DFT results

weberite-type Ag₂ZnFeF₇, (010) surface plane, a half-occupied layer of F termination above a half-occupied layer of AgZn, a half-occupied layer of F and 2 F, from the bulk band edges | r2SCAN+U | electron affinity 4.8 eV
gamma-MnS, (10-10) surface plane, MnS termination above MnS, from the bulk band edges | hybrid DFT (HSE06) | electron affinity 2.9 eV
Li₃NbO₄ in P2/c, (010) surface plane, Li termination above LiO₂, from the bulk band edges | DFT (r2SCAN) | electron affinity 2.2 eV
manganosite (MnO), (110) surface plane, MnO termination above MnO, from the bulk band edges | hybrid DFT (HSE06) | electron affinity 2.0 eV
SrAl₄O₇ in Pmn2₁, (100) surface plane, Al termination above 2 O, from the bulk band edges | hybrid DFT (HSE06) | electron affinity 2.2 eV
double perovskite Ba2MnWO6 in Fm-3m, (100) surface, ending in half a plane of Ba over O, from the bulk band edges | r2SCAN+U | electron affinity 0.5 eV
orthorhombic BaF₂, (011) surface plane, F termination above F and Ba, from the bulk band edges | DFT (r2SCAN) | electron affinity 0.2 eV
Ag₂InAlTe₄ in I-4, (101) surface plane, Ag termination above Te and Ag, from the bulk band edges | hybrid DFT (HSE06) | electron affinity 4.0 eV
Sb₂S₃ in P-1, (010) surface plane, S termination above S and Sb, from the bulk band edges | r2SCAN+rVV10 | electron affinity 4.3 eV
Ir₃Si₅ in P2₁/c, (010) surface plane, Si termination above a half-occupied layer of Ir₂Si₂ and 2 Ir, from the bulk band edges | DFT (r2SCAN) | electron affinity 4.0 eV
BaSrTeSe in R3m, (10-11) surface plane, a half-occupied layer of Te termination above Sr, from the bulk band edges | r2SCAN+rVV10 | electron affinity 3.4 eV
skutterudite IrP₃ in Im-3, (110) surface plane, 2 P termination above Ir₂P₂, from the bulk band edges | DFT (r2SCAN) | electron affinity 4.3 eV
beta-ZnC₂O₄, (001) surface plane, O termination above O and C, from the bulk band edges | hybrid DFT (HSE06) | electron affinity 3.7 eV
FeIn(AsO₄)₂ in I-4m2, (101) surface plane, In termination above 2 O, from the bulk band edges | hybrid DFT (HSE06) | electron affinity 5.9 eV
Ag₂Ga₂TeSe₃ in C2, (20-1) surface plane, Ag termination above Se, from the bulk band edges | hybrid DFT (HSE06) | electron affinity 4.3 eV
Ca₂Si₅N₈ in Cc, (110) surface plane, N (out of SiN₂) termination above Si, from the bulk band edges | hybrid DFT (HSE06) | electron affinity 1.3 eV